Computed values

r2SCAN+U run on orthorhombic HfO6V4 [Pnma] finished: hole effective mass in the heaviest direction = 24.76 m₀, energy separation between the highest and second-highest valence bands at the VBM k-point = 0.06 eV, minimum VB1–VB2 splitting over states near the VBM = 0.00 eV, magnitude of the exchange splitting of the valence band edge = 0.00 eV
r2SCAN+rVV10 run on orthorhombic Be4MgS3Se2 [Imm2] (remark: or more) finished: hole effective mass in the heaviest direction = 50 m₀
a calculation of effective masses (r2SCAN on HSE06's structure, without spin-orbit coupling) run on monoclinic ordered BaGe1.5Si0.5O5 [P2_1] (remark: or more) finished: hole effective mass in the heaviest direction = 50 m₀
r²SCAN run on triclinic Ag31N16O16S8Sb [P1] finished: hole effective mass in the heaviest direction = 24.13 m₀, energy separation between the highest and second-highest valence bands at the VBM k-point = 0.70 eV, minimum VB1–VB2 splitting over states near the VBM = 0.44 eV, magnitude of the exchange splitting of the valence band edge = 0.00 eV
r2SCAN+rVV10 run on orthorhombic BrCl4Cs3Tb2Te2 [Pmmn] (remark: or more) finished: hole effective mass in the heaviest direction = 50 m₀
r2SCAN+rVV10 run on Pb(SO4)F2 [P21/c] (remark: or more) finished: hole effective mass in the heaviest direction = 50 m₀
r2SCAN+rVV10 run on Rb2PrTe2Br [P-3m1] (remark: or more) finished: hole effective mass in the heaviest direction = 50 m₀
r²SCAN run on Cs3AuI2 [P-3m1] finished: hole effective mass in the heaviest direction = 3.95 m₀, energy separation between the highest and second-highest valence bands at the VBM k-point = 0.80 eV, minimum VB1–VB2 splitting over states near the VBM = 0.62 eV, magnitude of the exchange splitting of the valence band edge = 0.00 eV
r2SCAN+rVV10 run on hexagonal AsLiSr [P6_3/mmc] finished: hole effective mass in the heaviest direction = 0.59 m₀, energy separation between the highest and second-highest valence bands at the VBM k-point = 0.01 eV, minimum VB1–VB2 splitting over states near the VBM = 0.00 eV, magnitude of the exchange splitting of the valence band edge = 0.00 eV
r²SCAN run on trigonal AgGaO5Y2 [P31m] (remark: or more) finished: hole effective mass in the heaviest direction = 50 m₀
a calculation of effective masses (r2SCAN on HSE06's structure, without spin-orbit coupling) run on orthorhombic SrB5C2N2H3 [Cmc2_1] (remark: or more) finished: hole effective mass in the heaviest direction = 50 m₀
r²SCAN run on MgZnO2 [P4/nmm] (remark: or more) finished: hole effective mass in the heaviest direction = 50 m₀
r²SCAN run on triclinic O4Tl4Zr [P-1] finished: hole effective mass in the heaviest direction = 5.87 m₀, energy separation between the highest and second-highest valence bands at the VBM k-point = 0.41 eV, minimum VB1–VB2 splitting over states near the VBM = 0.10 eV, magnitude of the exchange splitting of the valence band edge = 0.00 eV
r²SCAN run on orthorhombic GaNdO4Sr [Pna2_1] (remark: or more) finished: hole effective mass in the heaviest direction = 50 m₀
a calculation of effective masses (r2SCAN on HSE06's structure, without spin-orbit coupling) run on strontium hexagallate magnetoplumbite (remark: or more) finished: hole effective mass in the heaviest direction = 50 m₀
r²SCAN run on trigonal AlAuO5Y2 [P31m] (remark: or more) finished: hole effective mass in the heaviest direction = 50 m₀
r2SCAN+rVV10 run on tetragonal Ag3F6In [P4_2/mcm] (remark: or more) finished: hole effective mass in the heaviest direction = 50 m₀
a calculation of effective masses (r2SCAN on HSE06's structure, without spin-orbit coupling) run on B2C3N6 [R-3c] (remark: or more) finished: hole effective mass in the heaviest direction = 50 m₀
r2SCAN+U run on orthorhombic I3InV [Cmcm] finished: hole effective mass in the heaviest direction = 5.94 m₀, energy separation between the highest and second-highest valence bands at the VBM k-point = 0.00 eV, minimum VB1–VB2 splitting over states near the VBM = 0.00 eV, magnitude of the exchange splitting of the valence band edge = 0.00 eV